Task: estimate the PBEsol result for GeSc₂Si₃ in R3̄m, no. 166.
Answer: ρ0λ along c 9.952 10⁻¹⁶ Ω m²

Q: What does r2SCAN give for NbTiSb in P4/nmm?
A: The ρ0λ along c is 34.79 10⁻¹⁶ Ω m².

Q: What does r2SCAN give for Ca₂NSnZn in P4/mmm, no. 123?
A: The ρ0λ along c is 13.72 10⁻¹⁶ Ω m².

Task: estimate the r2SCAN result for CaCuGe₂Si in I4mm, no. 107.
Answer: ρ0λ along c 61.25 10⁻¹⁶ Ω m²

Q: What does PBEsol give for La₂O₂Zn in I4/mmm, no. 139 (remark: doubtful)?
A: The ρ0λ along c is 43.98 10⁻¹⁶ Ω m².

Task: estimate the PBEsol result for MoCu4 in I4/mmm.
Answer: ρ0λ along c 17.11 10⁻¹⁶ Ω m²

Q: What does r2SCAN give for Al₂MgPt₂Y in P3̄m1, no. 164?
A: The ρ0λ along c is 11.54 10⁻¹⁶ Ω m².

Q: What does PBEsol give for LaAu2ZnSi2 in P-3m1?
A: The ρ0λ along c is 13.75 10⁻¹⁶ Ω m².